bixbyite Dy2O3, Pt on Dy's site, on the 24d site with 6 O neighbours at a mean 2.28 Å by DD-RSH-CAM -> distance between Pt and its nearest neighbor O in the +3 charge state 1.89 angstrom, off-centre displacement of the Pt atom at charge +3 0.06 angstrom, distance between Pt and its nearest neighbor O in the +2 charge state 1.96 angstrom, off-centre displacement of the Pt atom at charge +2 0.02 angstrom, distance between Pt and its nearest neighbor O in the +1 charge state 2.04 angstrom, off-centre displacement of the Pt atom at charge +1 0.08 angstrom